reaction Rh(MeCp)(chd)* → Rh(MeCp)* + chd* on Rh(211), chd: 1,3-cyclohexadiene / harmonic transition-state theory on rev-vdW-DF2 (remark: this method missed its lab check on barriers; DFT didn't follow the whole path) / log10 of the rate constant of the forward reaction in s⁻¹ at 200 °C 12.0 / log10 of the rate constant of the forward reaction in s⁻¹ at 300 °C 12.1 / log10 of the rate constant of the forward reaction in s⁻¹ at 400 °C 12.2 / log10 of the reverse reaction rate per site in s⁻¹ at unit coverages and 300 °C -6.7 / reactive sticking coefficient at 300 °C (log10) 0.0
reaction Ru(tmm)(CO)3* + O* → Ru(CH2C(CH)CH2)(CO)3* + OH* on Ru(0001), tmm: trimethylenemethane / harmonic transition-state theory on rev-vdW-DF2 (remark: this method missed its lab check on barriers) / log10 of the forward reaction rate per site in s⁻¹ at unit coverages and 200 °C -1.9 / log10 of the forward reaction rate per site in s⁻¹ at unit coverages and 300 °C 0.6 / log10 of the forward reaction rate per site in s⁻¹ at unit coverages and 400 °C 2.4
reaction Rh(Me-amd)(CO)* → Rh(Me-amd)* + CO* on Al/Rh-terminated RhAl(110), Me-amd: N,N'-dimethylacetamidinate / harmonic transition-state theory on r2SCAN+rVV10//rev-vdW-DF2 (remark: the same calculation in rev-vdW-DF2 missed its lab check on barriers) / log10 of the rate constant of the forward reaction in s⁻¹ at 200 °C 4.6 / log10 of the rate constant of the forward reaction in s⁻¹ at 300 °C 6.1 / log10 of the rate constant of the forward reaction in s⁻¹ at 400 °C 7.1 / log10 of the reverse reaction rate per site in s⁻¹ at unit coverages and 300 °C 10.8
the reaction CH2C(CH)CH2* → CH2C(C)CH2* + H* on Mo(111) / harmonic transition-state theory on RPBE//rev-vdW-DF2 / log10 of the rate constant of the forward reaction in s⁻¹ at 200 °C 9.4 / log10 of the rate constant of the forward reaction in s⁻¹ at 300 °C 10.0 / log10 of the rate constant of the forward reaction in s⁻¹ at 400 °C 10.5 / log10 of the reverse reaction rate per site in s⁻¹ at unit coverages and 300 °C 5.4
surface reaction N2O_ads → NO_ads + N_ads on single-crystal Ir(111) / harmonic transition-state theory on RPBE//rev-vdW-DF2 (remark: the reactant is unbound in this method, so this means little) / log10 of the rate constant of the forward reaction in s⁻¹ at 200 °C 9.7 / log10 of the rate constant of the forward reaction in s⁻¹ at 300 °C 10.3 / log10 of the rate constant of the forward reaction in s⁻¹ at 400 °C 10.7
reaction Al(CH3)2(Cp)* → Al(CH3)(Cp)* + CH3* on Al-terminated θ-CuAl2(001) / harmonic transition-state theory on rev-vdW-DF2 (remark: this method missed its lab check on barriers) / log10 of the rate constant of the forward reaction in s⁻¹ at 200 °C 11.6 / log10 of the rate constant of the forward reaction in s⁻¹ at 300 °C 11.9 / log10 of the rate constant of the forward reaction in s⁻¹ at 400 °C 12.1 / reactive sticking coefficient at 300 °C (log10) -0.1
elementary step Ti(NH3)Cl* → Ti(NH3)* + Cl* at the N/Ti-terminated (100) surface of TiN / harmonic transition-state theory on rev-vdW-DF2 (remark: this method missed its lab check on barriers) / log10 of the rate constant of the forward reaction in s⁻¹ at 200 °C 1.3 / log10 of the rate constant of the forward reaction in s⁻¹ at 300 °C 3.5 / log10 of the rate constant of the forward reaction in s⁻¹ at 400 °C 5.1
the reaction Al(CH3)2Cl* + IrF6* → Al(CH3)2ClF* + IrF5* on Al/Ir-terminated IrAl(110) / harmonic transition-state theory on rev-vdW-DF2 (remark: this method missed its lab check on barriers; the surface itself rearranges; further bonds break past the saddle) / log10 of the forward reaction rate per site in s⁻¹ at unit coverages and 200 °C 9.8 / log10 of the forward reaction rate per site in s⁻¹ at unit coverages and 300 °C 10.3 / log10 of the forward reaction rate per site in s⁻¹ at unit coverages and 400 °C 10.7
the reaction Al(CH3)I2* → AlI2* + CH3* on Al-terminated Al3Ta(110) / harmonic transition-state theory on RPBE//rev-vdW-DF2 (remark: the saddle has no imaginary mode on a rigid slab) / log10 of the rate constant of the forward reaction in s⁻¹ at 200 °C 5.5 / log10 of the rate constant of the forward reaction in s⁻¹ at 300 °C 6.7 / log10 of the rate constant of the forward reaction in s⁻¹ at 400 °C 7.6 / log10 of the reverse reaction rate per site in s⁻¹ at unit coverages and 300 °C 8.9 / reactive sticking coefficient at 300 °C (log10) -1.1
CH2NH2_ad → CHNH2_ad + H_ad on IrSi (011) (Si-terminated, axes b < a < c) / harmonic transition-state theory on optB88-vdW//rev-vdW-DF2 (remark: the same calculation in rev-vdW-DF2 missed its lab check on barriers) / log10 of the rate constant of the forward reaction in s⁻¹ at 200 °C 7.3 / log10 of the rate constant of the forward reaction in s⁻¹ at 300 °C 8.4 / log10 of the rate constant of the forward reaction in s⁻¹ at 400 °C 9.2 / log10 of the reverse reaction rate per site in s⁻¹ at unit coverages and 300 °C 10.7
CH3N(a) → CH3(a) + N(a) on the Si-terminated (111) face of TiSi2, Strukturbericht C54 / harmonic transition-state theory on optB88-vdW//rev-vdW-DF2 (remark: the same calculation in rev-vdW-DF2 missed its lab check on barriers) / log10 of the rate constant of the forward reaction in s⁻¹ at 200 °C -1.7 / log10 of the rate constant of the forward reaction in s⁻¹ at 300 °C 1.1 / log10 of the rate constant of the forward reaction in s⁻¹ at 400 °C 3.0
surface reaction Cu(C2H5)_ads → Cu(C2H4)_ads + H_ads on single-crystal Cu(111) / harmonic transition-state theory on optB88-vdW//rev-vdW-DF2 (remark: the same calculation in rev-vdW-DF2 missed its lab check on barriers; the barrier may be too low, as DFT didn't follow the whole path) / log10 of the rate constant of the forward reaction in s⁻¹ at 200 °C 4.4 / log10 of the rate constant of the forward reaction in s⁻¹ at 300 °C 5.8 / log10 of the rate constant of the forward reaction in s⁻¹ at 400 °C 6.8 / log10 of the reverse reaction rate per site in s⁻¹ at unit coverages and 300 °C 4.3
the reaction chain-C6* → 2 CCC* on Al-terminated RuAl(100), chain-C6: a chain of bare carbon atoms / harmonic transition-state theory on RPBE//rev-vdW-DF2 / log10 of the rate constant of the forward reaction in s⁻¹ at 200 °C -11.4 / log10 of the rate constant of the forward reaction in s⁻¹ at 300 °C -7.4 / log10 of the rate constant of the forward reaction in s⁻¹ at 400 °C -4.5 / log10 of the reverse reaction rate per site in s⁻¹ at unit coverages and 300 °C 5.8